DFT results

According to PBEsol+D3(BJ), Be4SbAsN6 in Cm has a volume of 9 Å³/atom.